## ZrGeO4 (space group Cmmm), +1.6% biaxial strain in the (010) plane
hybrid DFT (HSE06) results
lattice constant a: 6.609 Å
lattice constant b: 6.644 Å
lattice constant c: 3.108 Å
density: 5.545 g/cm³
mean distance to the nearest neighbour: 1.961 Å
shortest distance from Ge to its first shell of neighbours: 1.915 Å

## InGaAlSb3 (space group Cc)
DFT (r2SCAN) results
lattice constant a: 7.694 Å
lattice constant b: 13.34 Å
lattice constant c: 7.693 Å
density: 5.147 g/cm³
mean distance to the nearest neighbour: 2.687 Å
β of the conventional cell: 109.5 °